First-principles data

With RPBE on r2SCAN geometries, we obtain for ruthenium impurity atoms dissolved in Ta₄N₅ (space group I4/m) (chemical potentials bounded by the elemental phases or spontaneous vacancy formation, competing compounds not considered) (remark: not checked against measurements; this route is in doubt) an equilibrium activation energy for diffusion by the interstitial mechanism, relative to its most stable site (Ta-rich limit) of 5.50 eV and an equilibrium activation energy for diffusion by the interstitial mechanism, relative to its most stable site (N-rich limit) of 5.42 eV.